DFT results

## glassy Ga2O3, O atom (bonded to 3 Ga at 1.86 to 1.98 Å), defect-free, melt-quenched sample 8
r2SCAN results
remark: such values missed their lab check; a learned potential made the glass
quadrupole coupling C_Q of ¹⁷O: 4.19 MHz
field-gradient asymmetry η: 0.26